Simulation summary

Within SevenNet-l3i5+D3(BJ) (machine-learned potential), monoclinic La$_{2}$O$_{7}$Si$_{2}$ (#12) is found to have a formation energy per atom of -3.25 eV per atom.
Within r²SCAN+rVV10, trigonal BaCo$_{2}$F$_{6}$ (11$\bar{2}$0) (#162) (d$_{slab}$ = 5.3 Å) is found to have a conduction band minimum below the vacuum level of 3.73 eV.
$\mathrm{Sb_{Ge}}$ (site 2 of 2) in tetragonal Ge$_{5}$La$_{8}$Pt (#82) (1-in-10 replacement) was studied in r²SCAN+D3(BJ)-ATM, where its substitutional energy equals -0.84 eV.
Within hybrid DFT (HSE06), orthorhombic Ge$_{4}$Hf$_{2}$O$_{16}$TiZr (#25) is found to have a V/N of 10.7 A^3/atom.
Within r²SCAN+rVV10, rhombohedral In$_{2}$Mg$_{3}$Ni$_{2}$ (10$\bar{1}$1) (#166) (d$_{slab}$ = 11.5 Å) is found to have a calculated band gap of 0.00 eV.
Within DFT (LDA), $\mathrm{B_{i}}^{×}$ in orthorhombic Ge$_{3}$Sc (#63) (32-site supercell) is found to have an electronic density of states near the Fermi level (within about 0.4 eV) of 0.296 states/eV per atom.
rhombohedral Ag$_{3}$O$_{2}$ (#166) was studied in MACE-MPA-0 (machine-learned potential), where its V/N equals 17.7 A^3/atom.
Within HSE06+D3(BJ), rhombohedral S$_{2}$Ti (#160) is found to have a calculated lowest direct bandgap of 1.709 eV.